With r2SCAN with a full core hole, we obtain for an O atom (neighbours Zn at 1.92 Å (which has 4 O), In at 2.15 Å (5 O), In at 2.39 Å (6 O), In at 2.41 Å (6 O)) in amorphous In-Zn oxide (In:Zn = 1:1) (defect-free, quenched sample 4, 1 eV broadening, energy scale calibrated to ZnO's measured peak) (remark: not checked against measurements; a learned potential made the glass) an O K-edge XANES peak height (absolute cross section, peak 1 of 3) of 1.01 Mb, an O K-edge absorption cross section at the 2nd of 3 peaks of 0.73 Mb and an O K-edge XANES intensity at the top of peak 3 of 3 (as a cross section) of 0.72 Mb. Calculations on an O atom (bonded to 3 In and 1 Ga; 2.78 Å from the defect) at an O vacancy holding one H (charge +1; as H on metal; the missing O was bonded to 3 In and 1 Zn; nearest metals In at 2.1 Å, In at 2.3 Å, Zn at 2.3 Å, In at 2.4 Å and Zn at 3.2 Å) in amorphous In-Ga-Zn oxide (In:Ga:Zn = 4:2:3) with r2SCAN meta-GGA (remark: not checked against measurements; a learned potential made the glass; without the cell's charged background, about 0.2 eV higher per unit of positive charge; with the core hole its sign may differ) yield an O 1s BE shift (initial state only) vs. mean O BE of the defect-free film of 0.37 eV and an initial-state chemical shift of the O 1s XPS binding energy from the same atom's defect-free value of 0.24 eV.